Simulation summary

r²SCAN+SOC predicts that orthorhombic lanthanum tin sulfide La2SnS5 (#55) (remark: The undoped crystal's own electrons and holes change the coefficient by 10 μV/K or more up to 10¹⁸ per cm³ at 300 K, up to 10¹⁹ at 600 K and up to 10²⁰ at 900 K, and the second set's often at heavier doping and lower temperature too. Those values, of which some even have their sign reversed, hang on the gap, and on giving electrons and holes the same relaxation time. r2SCAN usually makes a gap too narrow. HSE06 gives these bands a gap of 0.60 eV) has a undoped carriers of each sign (300 K) of 1.5e+17 per cm³, a undoped carriers of each sign (600 K) of 3.6e+18 per cm³ and a undoped carriers of each sign (900 K) of 1.5e+19 per cm³.